DFT results

non-crystalline SiO2 carrying 4.1 OH per nm² of surface, surface O atom (bonded to Si, and to Si of the adsorbate; 0.4 Å below the adsorbate-free surface's top heavy atom) beside the adsorbed product of the step O-H* + SiH(NMe2)3 → O-SiH(NMe2)2* + HNMe2, coverage 0.69 per nm² by r2SCAN on r2SCAN+rVV10 geometries (remark: one small patch, and a learned potential made the glass; the surface is metastable, as it has a lower form; the product may have lower forms) => ground-state q_Bader(O) -1.62 e, final-state Bader charge of O, including the core-hole charge -0.90 e
ordered Hf0.5Zr0.5O2 [Pc], Si_Hf-F_O complex, polar orthorhombic phase, Hf and Zr in alternate (001) planes, charge +1, on the O site with 2 Hf at 2.04 to 2.13 Å and 1 Zr at 2.17 Å by r2SCAN meta-GGA => Bader atomic charge at a single O site (distance to defect centre: 4.2 Å) -1.32 e, Bader atomic charge at a single O site (distance to defect centre: 4.5 Å) -1.32 e
hydroxylated alpha-phase Al2O3 (0001) with 15.3 × 10¹⁴ bridging OH groups per cm², surface O atom (bonded to 2 Al, and to Si of the adsorbate; accepting an H bond from O; level with the adsorbate-free surface's top heavy atom) beside the adsorbed product of the step O-H* + Si2Cl6 → O-Si(SiCl3)Cl2* + HCl (SiCl3 = trichlorosilyl), coverage 0.73 per nm² by r2SCAN on r2SCAN+rVV10 geometries (remark: the product may have lower forms) => ground-state q_Bader(O) -1.63 e, final-state Bader charge of O, including the core-hole charge -0.94 e
pristine (010) facet of Pnma NiSi (smallest lattice constant b), O atom (in C3H5O; bonded to C, and to Si of the surface; accepting an H bond from O) of reacted EtCOOH (split into C3H5O (on Ni and Si) and OH (on Si)), coverage 0.89 per nm² by r2SCAN on r2SCAN+rVV10 geometries (remark: the thin slab distorts; the surface is metastable, as it has a lower form; other products may be lower) => ground-state q_Bader(O) -1.38 e, final-state Bader charge of O, including the core-hole charge -0.85 e, adsorbate's uptake of Bader electrons in response to core ionisation (overstates the charge transfer) 0.67